Calculated properties

crystal, symmetry, theory, result
ordered Ga0.2In0.8N, R3m, mBJ, electron band mass 0.09 m_e
ordered Mg0.5Zn0.5Se, Cm, HSE06@PBE, calculated electronic band gap 2.8 eV